Relaxed structures from a DFT study of the gas-phase abstraction Rh(EtCp)(CO)2 + OH → Rh(cyclo[C(CH2CH2)CHCHCHCH])(CO)2 + H2O

They can include metastable forms and fragments. Learned potentials proposed many of the starting structures.

The reactants' complex (9 C, 10 H, 3 O and 1 Rh atoms, doublet), relaxed in ωB97X-D3(BJ):
23
pbc="F F F"
Rh 0.724 0.865 -0.839
C -2.311 -1.096 1.047
H -3.096 -1.861 0.953
H -2.546 -0.281 0.346
H -2.344 -0.712 2.08
C -0.948 -1.689 0.706
H -0.721 -2.542 1.371
H -0.969 -2.07 -0.326
C 0.185 -0.709 0.81
C 0.134 0.626 1.302
H -0.745 1.105 1.731
C 1.475 1.189 1.299
H 1.756 2.172 1.676
C 2.317 0.259 0.68
H 3.382 0.379 0.483
C 1.504 -0.886 0.3
H 1.877 -1.793 -0.176
C 1.608 0.713 -2.505
O 2.157 0.607 -3.497
C -0.258 2.424 -1.351
O -0.889 3.319 -1.649
O -1.22 0.039 -1.745
H -1.073 -0.057 -2.695
